MS-PBEl predicts that the (0001) surface of ScPd2In2 (P-3m1) (10.9 Å film) has a density of states within about 0.2 eV of the Fermi level of 0.315 states/eV per atom.

PET-OMat-S+D3(BJ) (machine-learned potential) gives a neutral indium self-interstitial in Al4 As4 In1 Sb1 (R3m, No. 160) (40-atom host supercell, chemical potentials taken from the elemental phases) a formation energy of 2.59 eV.

r²SCAN predicts that lead replacing antimony in Ni9 Sb1 Zn2 (P4/mmm, No. 123) (site fraction 1/4) has a lattice constant a of 3.621 Å, a lattice constant c of 10.62 Å, a mean distance from the doped site to its 12 nearest neighbours of 2.633 Å and a change in volume per atom of 0.600 %.

GGA-PBEsol predicts that Hf substituting for Ti in TiTa5Al2C4 (P3m1) (1 in 4) has a density of states within about 0.4 eV of the Fermi level of 0.289 states/eV per atom.